Simulation summary

[hybrid DFT (HSE06)] Tl4InBr5 (I4/m): volume = 38.4 Å³/atom